Computed values

Nb₂BAs (space group P6₃/mmc) by DFT-PBEsol → density 7.750 g/cm³, mean distance to the nearest neighbour 2.367 Å, lattice constant a 3.347 Å, lattice constant c 11.99 Å, mean distance from the B site to its 6 nearest neighbours 2.278 Å
B3 beryllium monosulfide by DFT-PBEsol → density 2.405 g/cm³, mean distance to the nearest neighbour 2.096 Å, lattice constant a 4.841 Å, mean distance from S to its 4 nearest neighbours 2.096 Å; vs experiment: density 2.36 g/cm³ (ZnS type), a = 4.865 Å (sphalerite, 298 K)